First-principles data

aqueous wet-etch step in which two HF together break the Si-O bond of the SiO₂ model Si(OSiH₃)F₂-OSiH₃, microsolvated by 3 additional H2O, c(preassociated etchant) = 1 mol/L, associative path by LC-ωPBE-D3(BJ)/SMD//B3LYP-D4 (remark: this method missed its lab check) → Gibbs energy barrier at 25 °C (largest rise from the reactants or any minimum reached first) 55.6 kJ/mol, log10 of the Eyring rate per bond in s⁻¹ (25 °C, 1 mol/L of preassociated etchant) 3.0
breaking of the Ge-Si bond in a cluster model of SiGe, Ge(GeH₃)₂(OH)-SiH₃, on reaction with HF₂⁻ in the aqueous phase, 3 extra explicit H2O, [etchant] = 1 M, associative alternative to the lowest pathway found by ωB97M-V/SMD//B3LYP-D4 (remark: this method missed its lab check; ωB97M-V's barriers for Ge and SiGe are far above those from measured etch rates) → Gibbs energy barrier at 25 °C (largest rise from the reactants or any minimum reached first) 148.4 kJ/mol
H₃O⁺-mediated Si–O bond hydrolysis in Si(OSiH₃)₂Cl–OSiH₃ (SiO₂ cluster model) in aqueous solution, explicit solvation by 3 further H2O, 1 mol dm⁻³ etchant, by an associative mechanism by r²SCAN-D4/SMD//B3LYP-D4 (remark: this method missed its lab check; a lower path may exist; probably too high, as the hydronium must stay beside the bond) → Gibbs energy barrier at 25 °C (largest rise from the reactants or any minimum reached first) 117.1 kJ/mol, log10 of the Eyring rate per bond in s⁻¹ (25 °C, 1 mol/L of etchant) -7.7
GeH₂(SiH₃)-SiH₃ + NH₄⁺/F⁻ (aqueous Ge–Si cleavage, SiGe cluster model), direct mechanism with no adduct intermediate, 3 additional explicit waters, preformed etchant complex at 1 mol/L by ωB97M-V/SMD//B3LYP-D4 (remark: this method missed its lab check; ωB97M-V's barriers for Ge and SiGe are far above those from measured etch rates) → Gibbs energy barrier at 25 °C (largest rise from the reactants or any minimum reached first) 168.8 kJ/mol, log10 of the Eyring rate per bond in s⁻¹ (25 °C, 1 mol/L of preassociated etchant) -16.8
aqueous-phase oxidation of the Ge-H bond in the GeH(GeH₃)₂-H cluster model of Ge by the HO₂⁻ anion, etchant conc. 1 M, single-step oxidation, 4 added explicit H₂O by ωB97M-V/C-PCM//B3LYP-D4 (remark: this method missed its lab check; B3LYP-D4 and ωB97M-V disagree, so the saddle may be misplaced; probably too high, as this functional overestimates saddles with a long O-O bond; ωB97M-V's barriers for Ge and SiGe are far above those from measured etch rates) → Gibbs energy barrier at 25 °C (largest rise from the reactants or any minimum reached first) 143.7 kJ/mol, log10 of the Eyring rate per bond in s⁻¹ (25 °C, 1 mol/L of etchant) -12.4
Si–Ge bond cleavage in SiH(GeH₃)(OH)-GeH₃ (a cluster model of SiGe) by F⁻ in aqueous solution, explicit solvation by 3 further H2O, 1 mol dm⁻³ etchant, by an associative mechanism by LC-ωPBE-D3(BJ)/SMD//B3LYP-D4 (remark: this method missed its lab check; ωB97M-V's barriers for Ge and SiGe are far above those from measured etch rates) → Gibbs energy barrier at 25 °C (largest rise from the reactants or any minimum reached first) 61.2 kJ/mol, log10 of the Eyring rate per bond in s⁻¹ (25 °C, 1 mol/L of etchant) 2.1
the aqueous cleavage of the Si-O bond of SiF2-O in the ring SiF2O(SiH2O)3 (a cluster model of SiO2) by HF2⁻, 3 further explicit waters, etchant at 1 mol/L, associative path by ωB97M-V/C-PCM//B3LYP-D4 (remark: this method missed its lab check) → Gibbs energy barrier at 25 °C (largest rise from the reactants or any minimum reached first) 29.5 kJ/mol, log10 of the Eyring rate per bond in s⁻¹ (25 °C, 1 mol/L of etchant) 7.6
Si–H bond-breaking reaction of SiH(GeH₃)F–H, a cluster model for SiGe, with OH⁻(aq), explicit solvation by 3 further H2O, 1 mol dm⁻³ etchant, by an associative mechanism by ωB97M-V/SMD//B3LYP-D4 (remark: this method missed its lab check; rough, as its top isn't a saddle) → Gibbs energy barrier at 25 °C (largest rise from the reactants or any minimum reached first) 53.2 kJ/mol, log10 of the Eyring rate per bond in s⁻¹ (25 °C, 1 mol/L of etchant) 3.5
the aqueous cleavage of the Si-Si bond of Si(SiH3)(OH)2-SiH3 (a cluster model of silicon) by water (helped by HF), 3 further explicit waters, etchant at 1 mol/L, an alternative to the lowest path found, associative path by DLPNO-CCSD(T)/CBS//B3LYP-D4 plus ωB97M-V/SMD solvation (remark: this method missed its lab check) → Gibbs energy barrier at 25 °C (largest rise from the reactants or any minimum reached first) 111.5 kJ/mol
the aqueous cleavage of the Si-C bond of Si(CH2SiH3)F2-CH2SiH3 (a cluster model of SiC or SiCO) by water, 3 further explicit waters, in pure water, an alternative to the lowest path found, associative path by ωB97M-V/SMD//B3LYP-D4 (remark: this method missed its lab check) → Gibbs energy barrier at 25 °C (largest rise from the reactants or any minimum reached first) 172.9 kJ/mol
aqueous cleavage of the Si-O bond of Si(CH2Cl)(OH)2-OSiH3 (a cluster model of a low-k film or a silane's monolayer) by F⁻, explicit solvation by 3 further H2O, 1 mol dm⁻³ etchant, by an associative mechanism by ωB97M-V/SMD//B3LYP-D4 (remark: this method missed its lab check) → Gibbs energy barrier at 25 °C (largest rise from the reactants or any minimum reached first) 61.9 kJ/mol, log10 of the Eyring rate per bond in s⁻¹ (25 °C, 1 mol/L of etchant) 1.9, log10 of the second-order Eyring rate constant per bond in L mol⁻¹ s⁻¹ (25 °C, dilute limit) 1.9
GeH(SiH₃)(OH)–SiH₃ + H2O (aqueous Ge–Si cleavage, SiGe cluster model), microsolvated by 3 additional waters, in pure water, direct adduct-free channel, not the lowest channel located by r²SCAN-D4/SMD//B3LYP-D4 (remark: this method missed its lab check; rough, as a constrained structure stands in for a saddle; ωB97M-V's barriers for Ge and SiGe are far above those from measured etch rates) → Gibbs energy barrier at 25 °C (largest rise from the reactants or any minimum reached first) 160.3 kJ/mol
HF-assisted hydrolysis of the Si-Br bond of Si(SiH₃)₃-Br (cluster model of halogen-etched Si) in water, 3 additional explicit waters, etchant concentration 1 mol/L, direct mechanism with no adduct formation, alternative to the lowest-energy path located by r²SCAN-D4/SMD//B3LYP-D4 (remark: this method missed its lab check) → Gibbs energy barrier at 25 °C (largest rise from the reactants or any minimum reached first) 48.8 kJ/mol
aqueous reaction in which HF breaks the Ge-Ge bond of the Ge model cluster GeHF₂-GeH₃, explicit solvation by 3 further H2O, 1 mol dm⁻³ etchant, by an associative mechanism by ωB97M-V/SMD//B3LYP-D4 (remark: this method missed its lab check; the vibrations don't confirm a saddle; ωB97M-V's barriers for Ge and SiGe are far above those from measured etch rates) → Gibbs energy barrier at 25 °C (largest rise from the reactants or any minimum reached first) 161.4 kJ/mol, log10 of the Eyring rate per bond in s⁻¹ (25 °C, 1 mol/L of etchant) -15.5, log10 of the second-order Eyring rate constant per bond in L mol⁻¹ s⁻¹ (25 °C, dilute limit) -15.5
aqueous H₂SO₅ oxidation of the Si-C bond in a Si(OH)₃-CH₃ cluster representing low-k SiCOH, 3 additional explicit water molecules, 1 M preassociated etchant, stepwise oxidation by PBE0-D3(BJ)/SMD//B3LYP-D4 (remark: this method missed its lab check) → Gibbs energy barrier at 25 °C (largest rise from the reactants or any minimum reached first) 137.4 kJ/mol, log10 of the Eyring rate per bond in s⁻¹ (25 °C, 1 mol/L of preassociated etchant) -11.3
the aqueous cleavage of the Si-Si bond of Si(SiH3)2(OH)-SiH3 (a cluster model of silicon) by OH⁻, 1 further explicit water, etchant at 1 mol/L, associative path by r²SCAN-D4/SMD//B3LYP-D4 (remark: this method missed its lab check; with so few waters the separated reactants lie too high, so the etchant seems too reactive) → Gibbs energy barrier at 25 °C (largest rise from the reactants or any minimum reached first) 62.4 kJ/mol, log10 of the Eyring rate per bond in s⁻¹ (25 °C, 1 mol/L of etchant) 1.9